Formula & Space group & Method & States at the Fermi level per eV per atom of its element (La 5d) & States at the Fermi level per eV per atom of its element (La 4f) & States at the Fermi level per eV per atom of its element (Se 4p) & States at the Fermi level per eV per atom of its element (S 3p) \\
\hline
LaSeS & P4/nmm & r2SCAN & 0.088 & 0.027 & 0.30 & 0.013 \\